First-principles data

Mg2 Pd5 Si2 Zn1 (No. 127)
functional: DFT-r2SCAN
unscreened Drude plasma frequency ħω_p: 4.36 eV
smallest principal Drude plasma energy ħω_p: 3.72 eV
lowest plasmon frequency: 17.28 eV
plasmonic quality factor −ε1/ε2 at 633 nm: 0.67
solar absorptivity of the opaque material: 35 %
daylight transmittance of a 10 nm film: 40 %

Cl5 Co1 Rb2 (No. 10)
functional: r2SCAN+U+rVV10
electron effective mass along b: 4.5 m_e
electron m* (∥ c): 4.6 m_e